DFT-r2SCAN predicts that Pb substituting for Al (5-fold site) in LaPdAgAl<sub>2</sub> (Cmme) (1 out of 12) has an a-axis length of 6.302 Å, a unit cell dimension b of 6.252 Å, a lattice parameter c of 10.64 Å, an average distance from the dopant site to its 5 nearest neighbors of 2.764 Å and an atomic volume change ΔΩ/Ω<sub>0</sub> of 1.718 %.